## pristine TiN(100), bis(cyclopentadienyl)nickel adsorbed on a full inhibitor layer of aniline (bound by aniline → C6H6N* + ½ H2; 4.5 per nm²), 1.78 nm² cell
rev-vdW-DF2//r2SCAN+rVV10 results
remark: not checked against measurements; its electronic state is in doubt
molecular adsorption energy, E(surface + molecule) − E(surface) − E(molecule): -0.43 eV

## bare ruthenium(0001), bis(ethylcyclopentadienyl)ruthenium adsorbed on a full inhibitor layer of acetone (bound by acetone → C3H5O* + ½ H2; 4.4 per nm²), 1.57 nm² cell
rev-vdW-DF2//r2SCAN+rVV10 results
remark: not checked against measurements
molecular adsorption energy, E(surface + molecule) − E(surface) − E(molecule): -0.69 eV

## bare W(110), tetrakis(dimethylamido)hafnium adsorbed on a full inhibitor layer of (dimethylamino)dimethyl(3,3,3-trifluoropropyl)silane (bound by SiMe2(C2H4CF3)(NMe2) → SiC6H13NF3* + CH3*; 1.3 per nm²), less one molecule per cell,, 1.48 nm² cell
r2SCAN+rVV10 results
remark: not checked against measurements
molecular adsorption energy, E(surface + molecule) − E(surface) − E(molecule): -2.94 eV

## bare Cu(111), (2,4-dimethylpentadienyl)(ethylcyclopentadienyl)ruthenium adsorbed on a full inhibitor layer of acetylacetone (enol) (bound by Hacac → C5H7O2* + ½ H2; 2.7 per nm²), less one molecule per cell,, 1.48 nm² cell
r2SCAN+rVV10 results
remark: not checked against measurements
molecular adsorption energy, E(surface + molecule) − E(surface) − E(molecule): -1.15 eV

## amorphous SiO$_{2}$ with 4.1 OH/nm², tricarbonyl(trimethylenemethane)ruthenium adsorbed on a full inhibitor layer of 1,3-diisopropylimidazol-2-ylidene (bound by IiPr + H* → C9H17N2*; 0.7 per nm²), 1.45 nm² cell
ωB97M-V//r2SCAN+rVV10 results
remark: not checked against measurements; one patch of a glass that a learned potential made; the slab has a lower form
molecular adsorption energy, E(surface + molecule) − E(surface) − E(molecule): -0.71 eV

## amorphous HfO$_{2}$ with 6.7 OH/nm², tris(cyclopentadienyl)lanthanum adsorbed on a full inhibitor layer of butanethiol (bound by BuSH + OH* → C4H9S* + H2O; 3.3 per nm²), less one molecule per cell,, 1.19 nm² cell
r2SCAN+rVV10 results
remark: not checked against measurements; one patch of a glass that a learned potential made
molecular adsorption energy, E(surface + molecule) − E(surface) − E(molecule): -1.46 eV